Simulation summary

Ba3Pd3Zn3GaSi2 (Cm) was studied in GGA-PBEsol, where its formation enthalpy equals -0.50 eV/atom. Cd2GaAl (C2/m) was studied in PBEsol+D3 (remark: doubtful: it includes the strain energy of another functional's geometry), where its formation enthalpy equals 0.05 eV/atom. Within DFT-LDA, BiGaBa (P3m1, trigonal) is found to have a formation enthalpy of -0.66 eV/atom. Ga2Al2Y (I4/mmm, tetragonal) was studied in MACE-MPA-0 (machine-learned potential), where its formation enthalpy equals -0.28 eV/atom. GaAlZn4La6 (I4/mmm, tetragonal) was studied in GGA-PBEsol, where its formation enthalpy equals -0.33 eV/atom. Within GGA-PBEsol, InGa2Sb2As (Imm2) is found to have a formation enthalpy of -0.15 eV/atom. Within OFR2, InGa3AsSb3 (Cm) is found to have a formation enthalpy of 0.02 eV/atom. Al2CuRh (Fm-3m, cubic) was studied in HSE, where its formation enthalpy equals -0.76 eV/atom.